Simulation summary

| Crystal | Space group | Theory | Result |
|---|---|---|---|
| Ag2NiW | #47 | PBEsol | energy of formation 0.56 eV per atom |
| AgSiZr | #187 | r2SCAN | volume 17.5 Å³ per atom |